Simulation summary

We ran HSE06 on V_O near the Al₂SiO₅/GaN(0001) interface (amorphous Al₂SiO₅ side of interface 1, 0.8 Å in, GaN Ga face (0001), bonded to 2 Al + 1 Ga) (remark: one site in one model; a lower structure may be missing; this method missed its lab check) and found that its thermodynamic charge-state transition energy (+2/+1) from the valence band top of GaN is 2.48 eV, its energy from the +2/+1 defect transition level up to the GaN CBM is 0.73 eV, its (+2/+1) charge transition level above the VBM of amorphous Al₂SiO₅ is 3.28 eV and its trap depth below the conduction band of amorphous Al₂SiO₅, +2/+1 transition is 2.44 eV.